Computed values

CO2 adsorbed on Ru/Si-terminated CsCl-type RuSi(110) precovered with 6.2 CO per nm² (A = 0.97 nm²) was studied in rev-vdW-DF2, where its O-C bond length within the adsorbate equals 1.17 Å.